| Crystal | Space group | System | Theory | Remark | Ballistic conductance normalised to width [G₀/nm] | Ballistic conductance per unit cross-sectional area [×10¹⁵ S/m²] | Conductance per unit cross section relative to bulk in the ballistic limit | σ/σ_bulk (same constant τ) | G_bal/G_bal,clean along the same crystal direction |
|---|---|---|---|---|---|---|---|---|---|
| RhAl | Pm-3m | free-standing 0.63 nm thick (110) film, 3 atomic layers, with 8 O atoms/nm² adsorbed in an ordered layer on the top face, 300 K, current along [001] | DFT-r2SCAN | not checked against measurements | 5.48 | 0.673 | 1.43 | 0.957 | 0.811 |
| RuAl | No. 221 | freestanding 2.95-nm-thick (110)-oriented thin film, 14 atomic layers, with 7.9 O atoms/nm² adsorbed in an ordered layer on the top face, 300 K, current along [001] | PBEsol on rescaled r²SCAN geometries | not checked against measurements; functionals differ widely on its moments | 44.6 | 1.17 | 0.917 | 0.725 | 0.978 |